compound	space group	theory	remark	longitudinal speed of sound in a polycrystal [km/s]	transverse speed of sound in a polycrystal [km/s]	elastic Debye temperature [K]	experimental value
cubic Ag2O	-	PBE+U	doubtful	3.359	0.539	69.03	Debye temperature = 90 K
TaMnIrAl	F-43m, no. 216	LDA	-	5.654	3.068	426.4	-
zinc-blende GaSb	F-43m	GGA-PBEsol	-	4.084	2.348	254.0	longitudinal speed of sound = 4.3 km/s, transverse speed of sound = 2.52 km/s, Debye temperature = 266 K (referred to 0 K)
SnSi4GeN8	Pm	PET-OMat-S+D3(BJ) (machine-learned potential)	-	8.229	4.250	623.9	-